Crystal  Symmetry  Case  Method  Result
monoclinic Al2 As3 In1  Cc, no. 9  Al on the In site (Al_In), in the growth that favours it most  r2SCAN+rVV10 with HSE06 band edges  E_form at the VBM (q = 0) 0.07 eV
zinc-blende CdTe  F-43m, no. 216  P–Cl defect pair (P_Te–Cl_Te)  r2SCAN meta-GGA  binding energy of the complex (positive = bound) for Cl_Te^+1 + P_Te^-1 ⇌ (Cl_Te-P_Te)^0 0.35 eV